Simulation summary

cubic Tc2TiGe (Fm-3m) was studied in r2SCAN, where its E_f equals -0.4 eV atom⁻¹.

Within PBE, orthorhombic CoTa2 (Pnma) is found to have a net magnetization of 0.0 μ_B/atom.

cubic PdTi2Li (Fm-3m) was studied in PBE, where its cell volume per atom equals 16 Å³ per atom.

Within r2SCAN, tetragonal PbPdCs (P4/nmm) is found to have a net magnetization of 0.0 μ_B/atom.